Computed values

r²SCAN run on low-density a-InGaZnO4 model with ρ = 5.24 g·cm⁻³, In atom (bonded to 6 O; 3.97 Å from the defect) at an O vacancy holding two H (charge 0; as two H on metals; the missing O was bonded to 2 In and 1 Ga; nearest metals Ga at 1.8 Å, In at 2.3 Å, In at 2.4 Å, Ga at 3.2 Å and Ga at 3.4 Å) (remark: such values missed their lab check, which had only other elements; a learned potential made the glass) finished: quadrupole coupling C_Q of ¹¹⁵In = 161 MHz, field-gradient asymmetry η = 0.27